Simulation summary

1. Zn7Ga4Al (space group P-3m1): DFT-r2SCAN mean Bader charge (Zn) -0.04 e, mean Bader charge (Ga) -0.07 e, mean Bader charge (Al) 0.56 e